Computed values

crystal  space group  functional  Vzz(Mo) [×10²¹ V/m²]  ηQ(Mo)  Mo quadrupolar coupling magnitude [MHz]  maximum molybdenum nuclear quadrupole resonance (NQR) frequency [MHz]
MoNb₃  P4/mmm, No. 123  r²SCAN  0.33  0.00  0.177  0.053